First-principles data

Task: estimate the r2SCAN meta-GGA result for AgTi [P-6m2].
Answer: theoretical band gap 0.00 eV

Q: What does HSE06 hybrid DFT give for AgIrZn2 [I-4m2] (on the lattice of MgIrZn2)?
A: The theoretical band gap is 0.00 eV.